First-principles data

Formula & Theory & Remark & Calculated electronic band gap ignoring tail states [eV] \\
\hline
Te$_{48.4}$Se$_{33.6}$Sb$_{18}$ glass & DFT-HSE06 & a learned potential made the glass & 1.269 \\